With GFN1-xTB (tight binding), we obtain for Mo<sub>6</sub>AgS<sub>8</sub> Chevrel phase (uniaxial [1-100] strain of -0.75%) (remark: doubtful: the cells may differ in a second way, such as a distortion that only some of them made, so their differences needn't come from the stated change) a volume per atom of 19.1 A^3/atom.

Calculations on B4 N1 P1 Sb2 in R3m, #160 (pressure: 1 GPa) with optB88-vdW yield a density of states within about 0.2 eV of the Fermi energy of 0.067 states/eV per atom.

With MACE-MPA-0 (machine-learned potential), we obtain for filled skutterudite LaOs<sub>4</sub>P<sub>12</sub> a formation energy from the elements of -0.64 eV atom⁻¹.

With PBEsol, we obtain for Ga2InAlP4 in P3m1 (P3m1 order with 40% unlike pairs) a calculated electronic band gap of 0.84 eV.